With r²SCAN+rVV10, we obtain for a shorted capacitor of wurtzite Al0.86B0.14N (0001) between N-ended WN(0001) electrodes (8 cation planes thick, ordered alloy with zigzag chains of the rarer cation, NiAs-type WN strained to fit the film, abrupt single-domain model) (remark: not checked against measurements; the electrode is strained by up to 5.5%; an electrode reconstructed) a zero-field surface-normal polarization of the local structure at mid-thickness (layered hexagonal P6₃/mmc phase taken as P = 0) of 139.5 μC/cm², an electric displacement field (D) at the film midplane of 140.8 μC/cm² and an out-of-plane strain at the film center relative to bulk with the same in-plane lattice parameters of 0.1 %.
With r²SCAN+rVV10, we obtain for a shorted capacitor of wurtzite Al0.67Sc0.33N (0001) on Ti-ended TiN(111) and under W(110) (8 cation planes thick, ordered alloy with zigzag chains of the rarer cation, rock-salt TiN and bcc W strained to fit the film, abrupt single-domain model, polarized toward the top interface) (remark: not checked against measurements; the bottom electrode is strained by up to 5.6%) a zero-field surface-normal polarization of the local structure at mid-thickness (layered hexagonal P6₃/mmc phase taken as P = 0) of 111.4 μC/cm², an electric displacement field (D) at the film midplane of 113.8 μC/cm² and an out-of-plane strain at the film center relative to bulk with the same in-plane lattice parameters of 0.7 %.
Calculations on a capacitor at V = 0 (film: wurtzite Ga$_{0.67}$Sc$_{0.33}$N (0001), both electrodes: RuAl (001) with Al termination) (8 cation layers thick, ordered alloy with zigzag minority-cation chains, CsCl-type RuAl strained to match the film, abrupt interfaces, single domain) with r²SCAN+rVV10 (remark: not checked against measurements) yield a zero-field surface-normal polarization of the local structure at mid-thickness (layered hexagonal P6₃/mmc phase taken as P = 0) of 114.8 μC/cm², an electric displacement field (D) at the film midplane of 114.1 μC/cm², an out-of-plane strain at the film center relative to bulk with the same in-plane lattice parameters of 0.1 % and a mean bulk cation–anion polar displacement along the out-of-plane direction of 0.58 Å.
Calculations on a shorted FeCAP made of (001)-oriented Pca21 Hf$_{0.5}$Zr$_{0.5}$O$_2$ and (100)-oriented, oxygen-terminated RuO$_2$ electrodes (8 cation planes thick, ordered alloy, rutile RuO2 strained to fit the film, abrupt single-domain model, polarization counted from cubic fluorite, with 1/2 O added and 1/2 H added for each outermost cation at its top interface, polarized away from the top interface) with r²SCAN+rVV10 (remark: not checked against measurements; the film became distorted at an interface) yield an out-of-plane polarization P$_z$ of the film's central structure, evaluated at zero field with cubic fluorite as the reference of 33.0 μC/cm², an out-of-plane strain at the film center relative to bulk with the same in-plane lattice parameters of 0.5 % and a mean bulk cation–anion polar displacement along the out-of-plane direction of 0.29 Å.
Calculations on a short-circuited RhAl/PbZr$_{0.5}$Ti$_{0.5}$O$_3$/RhAl (001) heterostructure with Rh-terminated RhAl and with PbZr$_{0.5}$Ti$_{0.5}$O$_3$ in the tetragonal P4mm phase (16 cation planes thick, ending in (Zr,Ti)O2 below and PbO above, ordered alloy, CsCl-type RhAl strained to fit the film, abrupt single-domain model, polarized toward the top interface) with r²SCAN+rVV10 (remark: not checked against measurements; the electrode is strained by up to 5.2%) yield a zero-field out-of-plane polarisation of the structure at the centre of the film of 82.0 μC/cm², an electric displacement field (D) at the film midplane of 81.2 μC/cm² and an out-of-plane strain at the film center relative to bulk with the same in-plane lattice parameters of -0.2 %.
Calculations on a short-circuited Ru(0001)/wurtzite AlN(0001)/Ru(0001) capacitor (8 cation planes thick, hcp Ru strained to fit the film, abrupt single-domain model, with 1/3 H added for each outermost cation at its top interface, polarized away from the top interface) with r²SCAN+rVV10 (remark: not checked against measurements) yield a zero-field surface-normal polarization of the local structure at mid-thickness (layered hexagonal P6₃/mmc phase taken as P = 0) of 135.5 μC/cm², an out-of-plane strain at the film center relative to bulk with the same in-plane lattice parameters of 0.0 % and a mean bulk cation–anion polar displacement along the out-of-plane direction of 0.59 Å.
With r²SCAN+rVV10, we obtain for a capacitor at V = 0 (film: wurtzite Al$_{0.67}$Sc$_{0.33}$N (0001), both electrodes: TiN (111) with Ti termination) (8 cation planes thick, ordered alloy with zigzag chains of the rarer cation, rock-salt TiN strained to fit the film, single domain, with Si in place of all the outermost cations at its top interface, polarized toward the top interface) (remark: not checked against measurements; the electrode is strained by up to 5.6%) a zero-field surface-normal polarization of the local structure at mid-thickness (layered hexagonal P6₃/mmc phase taken as P = 0) of 113.4 μC/cm², an electric displacement field (D) at the film midplane of 117.0 μC/cm² and an out-of-plane strain at the film center relative to bulk with the same in-plane lattice parameters of 0.4 %.
Calculations on a shorted capacitor of wurtzite Ga0.67Sc0.33N (0001) between C-ended TiC(111) electrodes (8 cation planes thick, ordered alloy with zigzag chains of the rarer cation, rock-salt TiC strained to fit the film, single domain) with r²SCAN+rVV10 (remark: not checked against measurements; the electrode is strained by up to 6.3%; an electrode reconstructed; an interface reacted) yield a zero-field surface-normal polarization of the local structure at mid-thickness (layered hexagonal P6₃/mmc phase taken as P = 0) of 116.5 μC/cm², an electric displacement field (D) at the film midplane of 117.1 μC/cm² and an out-of-plane strain at the film center relative to bulk with the same in-plane lattice parameters of 0.1 %.
Calculations on (001)-oriented polar orthorhombic Hf$_{0.5}$Zr$_{0.5}$O$_2$ (space group Pca2_1) between short-circuited (111)-oriented vanadium electrodes (MFM stack with abrupt interfaces, single-domain ordered-alloy FE of 8 cation layers, BCC vanadium strained to the FE lattice, P counted from nonpolar cubic fluorite) with r²SCAN+rVV10 (remark: not checked against measurements; an electrode reconstructed) yield an out-of-plane polarization P$_z$ of the film's central structure, evaluated at zero field with cubic fluorite as the reference of 56.8 μC/cm², an electric displacement field (D) at the film midplane of 57.4 μC/cm² and an out-of-plane strain at the film center relative to bulk with the same in-plane lattice parameters of 0.0 %.
Calculations on an m-phase (P21/c) HfO$_2$(001) capacitor with Ru(0001) top and bottom electrodes shorted together (8 cation planes thick, clamped to the polar phase's lattice, twofold axis a along the polar phase's long axis, hcp Ru strained to fit the film, abrupt single-domain model) with r²SCAN+rVV10 (remark: not checked against measurements; the electrode is strained by up to 6.4%) yield an out-of-plane polarization P$_z$ of the film's central structure, evaluated at zero field with cubic fluorite as the reference of 0.0 μC/cm², an electric displacement field (D) at the film midplane of 0.0 μC/cm² and an out-of-plane strain at the film center relative to bulk with the same in-plane lattice parameters of 0.4 %.